{"compound": "alpha-germanium", "system": "In–vacancy pair, at the measured lattice, charge 0, spin 1/2, about C2h symmetry, nucleus: Ge with 4 Ge at 2.45 to 2.49 Å, 2.49 Å from the atom with the most spin, mean of 2 alike", "method": "DD-PBE0 on HSE06 geometries", "remark": "probably depends on the cell's size; sensitive to the k-mesh; rough, as it's sensitive to the k-mesh; the isotropic part lacks core polarization", "a_iso(⁷³Ge) [MHz]": -6.96, "⁷³Ge anisotropic hf coupling A_aniso (A∥ = A_iso + 2A_aniso) [MHz]": -0.17}
{"compound": "the reaction Ru(cymene)(chd)* → Ru(cyclo[C(CH(CH3)2)CHCHC(CH2)CHCH])(chd)* + H* on Ru(0001) precovered with 7.5 O per nm²", "system": "1.59 nm² cell, chd: 1,3-cyclohexadiene, cymene: p-cymene", "method": "RPBE//rev-vdW-DF2", "remark": "includes a transfer of charge that depends on the cell, and is probably overstated", "activation energy from the adsorbed reactant [eV]": 1.45}
{"compound": "a single Pd adatom on Cu(110)", "method": "r2SCAN+rVV10", "remark": "this method missed its lab check on metal adatoms", "adsorption energy relative to the free atom (negative = bound) [eV]": -4.371}
{"compound": "polar orthorhombic (Pca21) HfO₂ with Eu on 18.8% of the cation sites and compensating vacancies on 4.69% of the O sites", "system": "at zero stress, single quasirandom Hf₂₆Eu₆O₆₁ supercell without domain walls, tensor axes: 1 long axis, 3 along P (P = 0 in fluorite)", "method": "r2SCAN+rVV10", "remark": "the polar phase is strongly distorted; a more distorted form of the stress-free polar phase is lower", "C33 at fixed internal atomic coordinates [GPa]": 428}
{"compound": "cadmium(II) telluride", "space_group": "F4̄3m", "system": "decohesion between adjacent (100) planes, fracture surfaces ending in Te and Cd layers respectively, originally 1.64 Å apart", "method": "r2SCAN", "traction at a rigid opening displacement of 1.05 Å [GPa]": 12.3, "traction at a rigid opening displacement of 1.4 Å [GPa]": 11.2, "traction at a rigid opening displacement of 1.9 Å [GPa]": 6.57, "traction at a rigid opening displacement of 2.6 Å [GPa]": 2.44, "traction at a rigid opening displacement of 3.6 Å [GPa]": 0.59}
{"compound": "reaction Hf(NH2)CpCl2* + H* → Hf(NH2)CpCl* + HCl* on Hf/N-terminated HfN(100)", "method": "harmonic transition-state theory on optB88-vdW//rev-vdW-DF2", "remark": "the same calculation in rev-vdW-DF2 missed its lab check on barriers; freeing the products takes more than this barrier; only an estimate, as no saddle converged; a reactant or product has no intact minimum", "log10 of the forward reaction rate per site in s⁻¹ at unit coverages and 200 °C": -10.4, "log10 of the forward reaction rate per site in s⁻¹ at unit coverages and 300 °C": -6.2, "log10 of the forward reaction rate per site in s⁻¹ at unit coverages and 400 °C": -3.2}
{"compound": "Co_Ni substitution at the CSL Σ5 (310)[001] symmetric tilt boundary in CaF2-structured NiSi₂", "system": "Ni substitutional site, 3.5 Å off the boundary plane, 1 solute/0.92 nm²", "method": "r2SCAN", "remark": "not checked against measurements", "segregation energy relative to a substitutional site in bulk NiSi₂ (negative = favorable segregation) [eV]": 0.16}
{"compound": "Si/Ti-terminated (131) surface of C54-structured TiSi₂ containing one I-on-Si point defect at a depth of 4.6 Å", "system": "axes chosen so that a < b < c", "method": "rev-vdW-DF2", "height h of I above the top atoms of the bare surface [angstrom]": -4.46, "off-center displacement of I [angstrom]": 0.12, "shortest I–Ti distance [angstrom]": 2.61, "shortest I–Si distance [angstrom]": 2.84, "Bader effective charge of I [e]": -0.63, "maximum displacement of the host atoms [angstrom]": 0.48}
{"compound": "amorphous In-Zn oxide (In:Zn = 5:1)", "system": "Zn atom (bonded to 5 O at 2.00 to 2.20 Å), defect-free, quenched sample 4", "method": "r2SCAN with semicore states", "remark": "such values missed their lab check; a learned potential made the glass", "electric quadrupole interaction constant C_Q(⁶⁷Zn) [MHz]": -19.0}
{"compound": "diffusion of the pair of substitutional Cu and a vacancy on Si sites along the (011) twin boundary in MnP-type NiSi", "method": "r2SCAN", "remark": "not checked against measurements; a path might leave an antisite behind", "barrier height for diffusive migration along [100] [eV]": 1.36, "migration barrier along the easiest direction, referenced to bulk [eV]": 0.24, "migration barrier in the easiest direction minus the bulk's, plus the segregation energy [eV]": -0.07}
{"compound": "β-Si₃N₄(0001) covered with NH₂ (6.0 nm⁻²) and NH (6.0 nm⁻²)", "system": "band of the antisymmetric Si-N stretch of NH bonded to two Si (one mode per cell) at the reacting site after the step N-H* + HfBr4 → N-HfBr3* + HBr, 1.5 nm² supercell", "method": "PBEsol", "remark": "not checked against measurements; the product may have lower forms; rough, from few k-points", "infrared intensity per cell, sum of the two in-plane polarizations [km/mol]": 390}
{"compound": "the reaction Rh(CH2CHCH2)(CO)2* → Rh(CH2CHCH)(CO)2* + H* on Al/Rh-terminated RhAl(110) precovered with 15.8 Al per nm²", "system": "1.01 nm² cell", "method": "r2SCAN+rVV10//rev-vdW-DF2", "remark": "the same calculation in rev-vdW-DF2 missed its lab check on clean surfaces' barriers; the surface itself rearranges; it binds differently on the clean surface", "change in transition-state energy from the clean surface, with both energies relative to the gas [eV]": 2.00}
{"compound": "gaseous GeMeI3", "system": "name: triiodo(methyl)germane", "method": "binary-encounter-Bethe (BEB) theory on G0W0 levels//ωB97X-D3(BJ)", "remark": "not checked against measurements", "electron energy at the ionization cross section maximum [eV]": 55}
{"compound": "Si(100)-(2×1), with one F on each dimer atom", "system": "C atom (bonded to 3 H and Al; one of 2 alike) of intact adsorbed AlMe2Cl, coverage 0.85 per nm²", "method": "r2SCAN ΔSCF on r2SCAN+rVV10 geometries", "remark": "not checked against measurements; at best metastable, as a reacted form is lower", "shift in C 1s binding energy from that of C bonded to 3 H and Al in gas-phase dimethylaluminum chloride (DMAC) [eV]": -0.84, "initial-state part of the C 1s binding-energy shift relative to C bonded to 3 H and Al in gas-phase AlMe2Cl [eV]": 0.20, "final-state effect on the carbon 1s binding-energy shift relative to carbon bonded to 3 H and Al in gas-phase dimethylaluminium chloride [eV]": -1.04}
{"compound": "third intermediate in the aqueous cleavage of the Si-O bond of Si(OH)F2-OH by water", "system": "3 further explicit waters, in pure water, associative path; at this point: adduct", "method": "ωB97M-V/SMD//B3LYP-D4", "Si(central)–O(leaving) Wiberg index": 0.43, "IAO charge on the central Si atom [e]": 1.98, "intrinsic atomic orbital (IAO) charge of the departing oxygen [e]": -0.72}
{"compound": "the aqueous oxidation of the Si-Si bond of SiH-Si at a corner of a ten-atom cage cut from silicon and capped with H, as on a (111) face (a cluster model of silicon) by H2O2 with NH3", "system": "3 further explicit waters, etchant at 1 mol/L, its parts already together, multistep oxidation", "method": "r2SCAN-D4/SMD//B3LYP-D4", "remark": "this method missed its lab check", "ΔG(separated reactants → reactant complex) at 25 °C [kJ mol⁻¹]": 31.0, "ΔG_TS1 relative to the sum of the isolated reactants (Si–O bond making, T = 25 °C) [kJ mol⁻¹]": 57.2, "Gibbs energy change on forming the intermediate (bond not yet broken) from the isolated reactants at 25 °C [kJ mol⁻¹]": 41.3, "Gibbs energy at 25 °C of the 2nd TS (forming bond Si–O, breaking bonds Si–Si and O–O) minus that of the separated reactants [kJ mol⁻¹]": 47.9, "Gibbs free energy of the product complex relative to the separated reactants at 25 °C [kJ mol⁻¹]": -430.0}